At the PBE segregation energy in McLean's isotherm level, 0.24% Ca-doped Al with 60 nm grains and Σ5(310) GBs shows a grain-interior solute concentration of 0.027 at%.
According to PBE with saddles, Cu with 0.11% Zr, 200 nm grains and Σ5(310) boundaries has a grain-interior solute concentration of 0.053 at%, a segregation energy ΔE_seg of -1.63 eV and a log10(lifetime in hrs) of 6.40.